We ran r2SCAN+rVV10 on Ir8Ni (I4/mmm) and found that its density of states within about 0.2 eV of the Fermi level is 1.042 states/eV per atom.

We ran HSE06+D3 on CO₂ (P4₂/mnm, no. 136) (initialized in the P41212 phase) and found that its energy relative to the P42/mnm structure is -0.18 meV/atom.

When RhZn7 (Fm-3m) (on the lattice of RhPd7) is calculated with MACE-MPA-0 (machine-learned potential), the bulk modulus is 67 GPa.

We ran r2SCAN+D3(BJ) on PdNb2Se6 (C2/m) (-1.5% biaxial strain in the (100) plane) and found that its lattice constant a is 12.54 Å, its lattice constant b is 3.330 Å, its lattice constant c is 10.28 Å, its density is 6.544 g/cm³, its mean distance to the nearest neighbour is 2.522 Å and its shortest distance from Se to its first shell of neighbours is 2.449 Å.